| compound | space group | system | method | remark | result | lab value |
|---|---|---|---|---|---|---|
| Ir3RuRh6Ni2Al12 | Fmm2 | - | SevenNet-l3i5 (machine-learned potential) | - | ΔHf -0.99 eV per atom | - |
| half-Heusler MnPtSb | - | point defect As_Sb, 1 in 8 | PBEsol | - | D(E) averaged from about 0.4 eV below to about 0.4 eV above EF 0.295 states/eV per atom; total spin moment per cell 32.03 μB; largest on-site spin moment 3.872 μB | - |
| Li₄TaNb₃O₁₂ | R3 | - | MACE-MPA-0 (machine-learned potential) | - | GH 56.68 GPa; modulus of elasticity (Hill average) 143.1 GPa; highest Gamma-point phonon wavenumber of the calculated cell 867.3 cm-1; alloy formation enthalpy from the R3c parent compounds LiNbO₃ and LiTaO₃ -4.057 meV per atom; Poisson's ratio (Voigt–Reuss–Hill average) 0.262; polycrystalline longitudinal sound velocity 5.874 km s⁻¹ | - |
| Ti₂CN | R3̄m | point defect O_N, 1 in 7 | PBE | doubtful: it includes the strain energy of another functional's geometry | substitution energy -1.83 eV | - |
| MgCdSSe | P3m1 | - | LDA | doubtful: it includes the strain energy of another functional's geometry | ΔHf -0.97 eV per atom | - |
| SnGe3 | R3m | (11-20) surface, 8.3 Å film, hydrogen-capped | RPBE+D3 | - | E_vac − E_CBM 3.57 eV | - |
| Sb2Se3 | Pnma | sheet, 1 layer | LDA | - | E_vac − E_CBM 4.44 eV | Sb2Se3 (Pnma): electron affinity 4.15 eV |
| KCu₄Se₃ | P4/mmm | point defect V_Cu⁰, 32-atom cell, from the pure elements | PBEsol | - | ΔEf 0.25 eV | - |
| Sb₄Se₃Te₃ | Pm | point defect Se_Sb⁰ (next to 4 Se and 2 Te), 40-atom cell | PBE+D3(BJ) | - | calculated occupied-unoccupied gap 0.000 eV | - |
| spinel CdCr₂O₄ | Fd3̄m | point defect In_Cd, 1 in 4 | PBEsol | doubtful: the moment doesn't fit the electron count, so bands are partly filled on this k-mesh | total spin moment per cell 24.12 μB; largest on-site spin moment 2.862 μB | - |
| SrAgSeF | P4/nmm | - | SevenNet-0 (machine-learned potential) | - | elastic stiffness coefficient c44 19.98 GPa; Poisson's ratio (Voigt–Reuss–Hill average) 0.328 | - |
| LaY₃N₄ | Pm3̄m | - | PET-OMat-S (machine-learned potential) | - | ΔHf -1.62 eV per atom | - |
| TaWGe₄ | Cmmm | - | PBEsol | - | average volume per atom 15.4 A^3/atom | - |
| Zr2AsP3S12 | Pm | - | PBE | - | D_calc 2.586 g/cm^3; nearest-neighbor distance averaged over all atoms 2.125 angstrom; a-axis length 6.911 angstrom; length of lattice vector b 9.560 angstrom; c 7.148 angstrom; lattice angle β of the conventional cell 91.91 ° | - |
| Nb₈C₅N | Cmmm | - | PET-OMAD-S (machine-learned potential) | - | average volume per atom 12.2 A^3/atom | - |
| Al₄PAs₂Sb | P3m1 | point defect V_As⁰ (site 1 of 2), 32-atom cell | LDA | doubtful | total spin moment per cell 0.293 μB; largest on-site spin moment 0.050 μB | - |